Within HSE06, SrMgPd2Cd [I-4m2] is found to have a heat of formation of -0.6 eV atom⁻¹.
Within PBEsol, Ga4Al2NSb5 [Pm, #6] is found to have a heat of formation of 0.0 eV atom⁻¹.
Within MS-B86bl, TiFe3 [Pm-3m] (remark: doubtful) is found to have a heat of formation of -0.1 eV atom⁻¹.
Within PBEsol, Ag2BiGaSe4 [P-1, #2] (ordered variant in P-1) is found to have a heat of formation of -0.3 eV atom⁻¹.
Within optB88-vdW, CuIn5 [P4/mmm, #123] (remark: doubtful: it includes the strain energy of another functional's geometry) is found to have a heat of formation of 0.1 eV atom⁻¹.
Within HSE06, Hf2Ti2IrCu [P4/mmm] is found to have a heat of formation of -0.4 eV atom⁻¹.
Within PBEsol, YSc2Te3 [P-3m1] is found to have a heat of formation of -1.2 eV atom⁻¹.
Within rev-vdW-DF2, VHf4S4Se6 [P3m1, #156] is found to have a heat of formation of -1.3 eV atom⁻¹.
LiGaSnSe4 [Ama2, #40] was studied in r2SCAN, where its heat of formation equals -0.7 eV atom⁻¹.
TiCu2Al [P63/mmc, #194] was studied in SOGGA, where its heat of formation equals -0.3 eV atom⁻¹.
W4Te5S3 [Cm, #8] was studied in r2SCAN+rVV10, where its heat of formation equals -0.4 eV atom⁻¹.
Ta2Ni2AlIn [P-4m2, #115] was studied in r2SCAN, where its heat of formation equals -0.2 eV atom⁻¹.
NbPtNi2Al4 [R3m, #160] was studied in SevenNet-0 (machine-learned potential), where its heat of formation equals -0.7 eV atom⁻¹.
Within HSE06+D3(BJ), C8H5ClN2O6 [P-1] (remark: doubtful: it includes the strain energy of another functional's geometry) is found to have a heat of formation of -0.2 eV atom⁻¹.
InB3P4 [Cm] was studied in MS1, where its heat of formation equals 0.0 eV atom⁻¹.
CrSn [P213] was studied in MACE-MPA-0 (machine-learned potential) (remark: not the ground state), where its heat of formation equals 0.3 eV atom⁻¹.